formula  case  theory  remark  indium-115 quadrupolar coupling C_Q [MHz]  EFG asymmetry parameter η
non-crystalline In-Ga oxide of metal composition In:Ga = 3:1  In atom (neighbours O at 2.12, 2.12, 2.14, 2.14 and 2.18 Å; nearest metal Ga at 3.27 Å; 2.84 Å from the defect) at interstitial H (charge +1; as a hydroxyl; nearest metals In at 2.4 Å, In at 2.6 Å, Ga at 2.8 Å, In at 2.8 Å and In at 3.0 Å)  r²SCAN  such values missed their lab check, which had only other elements; a learned potential made the glass; includes a lasting rearrangement of the glass  281  0.28